Task: estimate the r2SCAN result for an O atom (bonded to 1 In, 1 Ga and 2 Zn at 1.95 to 2.23 Å) in a-InGaZnO4 obtained at a quenching rate of 270 K ps⁻¹ (defect-free, melt-quenched sample 4) (remark: such values missed their lab check; a learned potential made the glass).
Answer: ¹⁷O quadrupolar coupling constant C_Q 2.58 MHz and EFG tensor asymmetry 0.12

Task: estimate the HSE06 on r²SCAN geometries result for an O atom (bonded to 2 Ga and 1 Zn; 1.61 Å from the defect) at interstitial H (charge -1; as a hydroxyl; nearest metals Ga at 2.4 Å, Ga at 2.4 Å, Ga at 2.5 Å, Ga at 2.5 Å and Ga at 2.6 Å) in amorphous Ga-Zn oxide (Ga:Zn = 2:1) (remark: such values missed their lab check; a learned potential made the glass; metals trap two of the electrons, and in HSE06 such forms are almost never as stable as charge +1).
Answer: ¹⁷O quadrupolar coupling constant C_Q 4.29 MHz

Task: estimate the r2SCAN result for an O atom (bonded to 1 Ga and 3 Zn at 1.88 to 2.11 Å) in amorphous indium gallium zinc oxide with an atomic ratio of In:Ga:Zn = 2:1:1 (defect-free, melt-quenched sample 7) (remark: such values missed their lab check; a learned potential made the glass).
Answer: ¹⁷O quadrupolar coupling constant C_Q 2.80 MHz and EFG tensor asymmetry 0.37

Task: estimate the r²SCAN with semicore states result for an O atom (bonded to 2 In and 2 Zn at 1.94 to 2.23 Å) in amorphous indium gallium zinc oxide with an atomic ratio of In:Ga:Zn = 5:1:6 (defect-free, melt-quenched sample 4) (remark: such values missed their lab check; a learned potential made the glass).
Answer: ¹⁷O quadrupolar coupling constant C_Q 1.60 MHz

Task: estimate the r2SCAN result for an O atom (bonded to 2 Ga and 1 Zn; 2.77 Å from the defect) at an O vacancy (charge 0; the missing O was bonded to 3 Ga; nearest metals Ga at 1.5 Å, Ga at 1.9 Å, Ga at 2.5 Å, Ga at 3.1 Å and Ga at 3.5 Å) in amorphous Ga-Zn oxide (Ga:Zn = 5:1) (remark: such values missed their lab check; a learned potential made the glass).
Answer: ¹⁷O quadrupolar coupling constant C_Q -4.82 MHz and EFG tensor asymmetry 0.73